DFT results

1. V4Se3S5 in Cm: rVV10 density of states N(E) averaged over approximately E_F ± 0.4 eV 0.645 states/eV per atom, near-E_F spin polarization 14.32 %, Voigt–Reuss–Hill shear modulus 26.46 GPa, Young's modulus (Voigt–Reuss–Hill average) 65.40 GPa, maximum atom-resolved spin moment 0.792 μB, VRH Poisson's ratio 0.236
2. In2Ga5N4As3 in Cm: LDA density of states N(E) averaged over approximately E_F ± 0.4 eV 0.079 states/eV per atom
3. Hf2TiPt9 in P-3m1, -2.25% biaxial strain in the (0001) plane: LDA density of states N(E) averaged over approximately E_F ± 0.4 eV 0.463 states/eV per atom
4. cubic perovskite BaNbO3 in Pm-3m: rMS-RPBEl density of states N(E) averaged over approximately E_F ± 0.4 eV 0.257 states/eV per atom
5. NiZnAs in F-43m: HSEsol density of states N(E) averaged over approximately E_F ± 0.4 eV 0.320 states/eV per atom
6. Pt4Pd6LiCu in I4/mmm: r2SCAN+rVV10 density of states N(E) averaged over approximately E_F ± 0.4 eV 1.214 states/eV per atom
7. TaPO in P21/c: LDA density of states N(E) averaged over approximately E_F ± 0.4 eV 0.390 states/eV per atom
8. Hf2S in P-3m1: optB88-vdW density of states N(E) averaged over approximately E_F ± 0.4 eV 0.317 states/eV per atom